Calculated properties

[MACE-MPA-0 (machine-learned potential)] Nb4As2O (space group P-6m2, no. 187): enthalpy of formation = -0.57 eV/atom
[GGA-PBEsol] Pt2GeSi (space group Pmc21): enthalpy of formation = -0.59 eV/atom
[GGA-PBEsol] Pd2Ni5 (space group C2/m), spins ferromagnetic: enthalpy of formation = 0.04 eV/atom
[optB88-vdW] Ir2ZnSi2 (space group P-3m1) (remark: doubtful: it includes the strain energy of another functional's geometry): enthalpy of formation = -0.39 eV/atom
[PBE+D3(BJ)] WReSe4 (space group P-6m2, no. 187): enthalpy of formation = -0.31 eV/atom
[GGA-PBEsol] GaVSe4 (space group Cmmm, no. 65): enthalpy of formation = -0.35 eV/atom
[MACE-MPA-0 (machine-learned potential)] VMnB4 (space group Pmmm): enthalpy of formation = -0.53 eV/atom
[r2SCAN meta-GGA] BaSrTa2O6 (space group Amm2) (remark: doubtful: it includes the strain energy of another functional's geometry): enthalpy of formation = -2.96 eV/atom